{"compound": "MnFeNi4Ga2", "space_group": "P4/mmm", "system": "+3% uniaxial strain along [001], other dimensions held", "method": "HSE06", "remark": "doubtful: it relaxed to a cell whose proportions differ from the given one's by over 8%", "magnetic moment per atom [Bohr magnetons per atom]": 1.20}